DFT results

Ba8 Nb4 O24 Ti3 (P-3m1, #164) (carriers: electrons) was studied in HSE06, where its HSE06 electron effective mass along the lightest direction without SOC equals 1.06 m₀, its assured conduction-band density of states effective mass at the HSE06 level without spin–orbit interaction equals 1.61 m₀, its conduction-band complexity factor from non-SOC HSE06 equals 1.0, its assured electron complexity factor (HSE06, no SOC) equals 1.0, its minimum vertical CB1–CB2 splitting near the conduction band edge (HSE06, no SOC) equals 0.03 eV and its minimum vertical separation between the two lowest conduction bands near the CBM (HSE06 without SOC, up to 5 eV) equals 0.03 eV.